DFT results

transition-state theory on r²SCAN+rVV10 run on amorphous Si3N4 with 4.3 NH2 and 4.3 NH per nm², reaction [C5HF6O2]* + MoO2Cl2 → Cl* + [C5HF6O2]MoO2Cl at a full inhibitor layer of hexafluoroacetylacetone (enol) (bound by Hhfac + NH2* → C5HO2F6* + NH3; 1.7 per nm²), 1.16 nm² cell, gas at 10 Pa (remark: not checked against measurements; its edge-sharing tetrahedra may be unusually reactive; one patch of a glass that a learned potential made; the slab has a lower form; with estimated vibrations) finished: log10 of the net turnover frequency in s⁻¹ at 250 °C, neglecting competing reactions = -14.2, log10 of the net turnover frequency in s⁻¹ at 400 °C, neglecting competing reactions = -11.3, log10 of the net turnover frequency in s⁻¹ at 550 °C, neglecting competing reactions = -9.5
r²SCAN + T-matrix and Boltzmann transport run on zinc-blende SiC, Si-site Mo (Mo(Si)), neutral charge state, spin moment 2 μB, defect density 1×10²⁰ cm⁻³ (remark: this method missed its lab check; leaves out scattering by the defect's spin or reorientation) finished: average inverse relaxation time for phonon-defect scattering at 2 THz (force-constant change ΔK only) = 0.098 ns⁻¹, average inverse relaxation time for phonon-defect scattering at 3 THz (force-constant change ΔK only) = 0.55 ns⁻¹, average inverse relaxation time for phonon-defect scattering at 4 THz (force-constant change ΔK only) = 2.2 ns⁻¹, average inverse relaxation time for phonon-defect scattering at 6 THz (force-constant change ΔK only) = 40 ns⁻¹, average inverse relaxation time for phonon-defect scattering at 8 THz (force-constant change ΔK only) = 140 ns⁻¹, average inverse relaxation time for phonon-defect scattering at 12 THz (force-constant change ΔK only) = 46 ns⁻¹
scalar-relativistic r²SCAN run on an isolated pair of neutral Cs and Ta atoms, lowest electronic state found, the interaction energy over the bare nuclei's repulsion (remark: not checked against measurements; lacks spin-orbit coupling, which matters here) finished: φ(r = 2 Å) = 0.000190, φ(r = 2.2 Å) = 7.79e-05, φ(r = 2.4 Å) = 1.54e-05, φ(r = 2.6 Å) = -1.62e-05, φ(r = 2.8 Å) = -3.86e-05
DFT (LDA) run on w-Al₀.₇₅Sc₀.₂₅N:Y with Y at 8.33% of cation sites, (0001) thin film, in-plane biaxial strain +3%, one Al₃₂Sc₁₂Y₄N₄₈ quasirandom supercell, homogeneous ferroelectric switching along the path through the planar h-BN-like configuration (remark: the same calculation in r2SCAN+rVV10 missed its lab check; real films switch at far lower fields) finished: intrinsic Ec from the steepest slope of the path (forward) = 9.6 MV/cm, intrinsic coercive field from max. dE/dP along the path, backward switching = 8.2 MV/cm
DD-r²SCAN run on zinc-blende InP in F-43m, vacancy of P next to interstitial H, in its lowest form at each charge finished: (+2/0) charge transition level above the VBM = 0.70 eV, pressure coefficient of the (+2/0) charge transition level with respect to the valence band edge = -85 meV/GPa, pressure coefficient of the depth of the (+2/0) charge transition level below the conduction band edge = 172 meV/GPa
RPBE + transition-state theory with r²SCAN vibrations run on rhombohedral Al₅Mo in R3̄c, Al_Mo-V_Mo pair (remark: the same calculation in r2SCAN missed its lab check on diffusion in compounds) finished: log₁₀ of the defect's own diffusivity parallel to c (cm²/s, not multiplied by defect concentration) at 300 °C = -36.2
scalar-relativistic r²SCAN run on vanadium–krypton neutral-atom pair in isolation, lowest electronic state identified finished: energy of the next electron configuration found above the lowest at 1.4 Å separation = 0.13 eV, energy of the next electron configuration found above the lowest at 1.5 Å separation = 0.23 eV, energy of the next electron configuration found above the lowest at 1.6 Å separation = 0.25 eV, energy of the next electron configuration found above the lowest at 1.8 Å separation = 0.36 eV, energy of the next electron configuration found above the lowest at 2 Å separation = 0.47 eV, energy of the next electron configuration found above the lowest at 2.2 Å separation = 0.44 eV
DFT (r2SCAN) run on orthorhombic Ru₂Si in Pnma, unsupported 0.62-nm-thick nanosheet with (001) faces, made, 10-atomic-layer slab, Si-terminated on both sides, unrelaxed spacing of 0.24 Å to the subsurface Ru layer finished: separation of atomic planes 1 and 2 from the top after relaxation = 0.106 Å, separation of atomic planes 2 and 3 from the top after relaxation = 0.841 Å, separation of atomic planes 3 and 4 from the top after relaxation = 0.524 Å
scalar-relativistic r²SCAN run on xenon–hafnium neutral-atom pair in isolation, lowest electronic state found, classical scattering, repulsive part of the potential, vs. center-of-mass energy (remark: not checked against measurements) finished: momentum-transport cross section for collisions at 100 eV = 6.01 Å², momentum-transport cross section for collisions at 300 eV = 3.76 Å², momentum-transport cross section for collisions at 1000 eV = 2.11 Å², momentum-transport cross section for collisions at 3000 eV = 1.18 Å²
r²SCAN + T-matrix and Boltzmann transport run on Si, Mg in an interstitial position (Mgᵢ), defect charge +2, concentration 1e20 cm⁻³, carrier-phonon scattering not included (remark: this method missed its lab check on dopants that give free carriers) finished: phonon thermal conductivity at room temperature with mean free paths limited to 20 nm by boundary scattering = 13.9 W m-1 K-1, phonon thermal conductivity at room temperature with mean free paths limited to 100 nm by boundary scattering = 29.8 W m-1 K-1, phonon thermal conductivity at room temperature with mean free paths limited to 1000 nm by boundary scattering = 57.8 W m-1 K-1
DFT-PBEsol run on S-for-Ni substitution at the (011) twin interface in MnP-type NiSi, one impurity atom per 0.66 nm² (remark: not checked against measurements) finished: Rice-Wang strengthening energy per solute atom (positive = strengthening, negative = embrittling), solute in its most stable site on either fracture surface = -3.32 eV
r²SCAN+rVV10 on rev-vdW-DF2 geometries run on bare Cu(111), ordered monolayer of the thiol C12H26S (R-SH → RS* + ½ H2, R = dodecyl), 3.64 molecules per nm², 1 per cell (remark: this kind of calculation missed its lab check; without the metal adatoms that real thiolates bind; such changes were mostly too negative) finished: WF shift vs. uncoated substrate = -1.04 eV
PBE0-D3(BJ) run on gaseous ZrCl4(NH3) finished: electric dipole moment = 5.34 D, highest occupied molecular orbital (HOMO) energy = -8.91 eV, calculated HOMO–LUMO gap = 6.63 eV, zero-point vibrational correction = 114.9 kJ/mol, S°_298 = 423 J/(mol K), harmonic vibrational frequency of the most intense IR band = 395 1/cm
PBEsol ΔSCF on r²SCAN geometries run on Ti₃AlC(001)/a-HfO₂/Ti₃AlC(001) stack, C atom (bonded to 5 Ti at 2.06 to 2.10 Å and 1 Al at 2.07 Å; bonded to the added Al; 1.9 Å into the electrode from the electrode's outer plane) at Al on Ti's site (in the electrode's outer plane) in a stack (remark: atoms' shifts narrowly missed their lab check; one small model of the interface; the stack's own moments are left out) finished: binding energy of the carbon 1s core level from the Fermi energy, calibrated using one experimental line = 282.50 eV, C 1s binding energy shift with respect to the average peak position within the electrode without the defect = 0.05 eV, initial-state term of the C 1s XPS chemical shift, measured from the mean peak position within the electrode of the model without the defect = 0.07 eV, C 1s final-state shift vs. the mean peak position in the electrode interior in the absence of the defect = -0.02 eV
DFT (r2SCAN) run on sulfur at the symmetric [1̄11] tilt boundary Σ13 (431) of bcc molybdenum, interstitial, 0.99 solute atoms/nm² finished: d_min(S-Mo) = 2.32 Å, QTAIM (Bader) atomic charge of the S solute = -1.24 e, extra boundary-normal displacement of the grains compared with the clean boundary (positive = expansion) = 0.11 Å
a mean-field microkinetic model on rev-vdW-DF2 (worse than guessing on published processes) run on thermal ALD cycle IrH(CO)₄/purge/HI/purge/H₂/purge for Ir growth on Ir(111), doses: 10 Pa for 2 s then 100 Pa for 10 s then 100 Pa for 10 s, with 5 s purges (remark: this model missed its lab check; the model has no sink for the precursor's carbon, so any that stays limits growth; by-products leave only because the model's crowding weakens their binding; unlimited, CVD-like growth from an endless supply of gas) finished: net Ir GPC at 400 °C = 120000 atoms/nm²